First-principles data

compound; symmetry; system; functional; electronic density of states near the Fermi level (within about 0.2 eV) [states/eV per atom]
MoRu2Ni2; I4mm, tetragonal; -; HISS; 0.744
PbO2 (lead(IV) oxide); Pnma, orthorhombic; (100)-oriented surface, 12.2 Å film; DFT-PBEsol; 0.156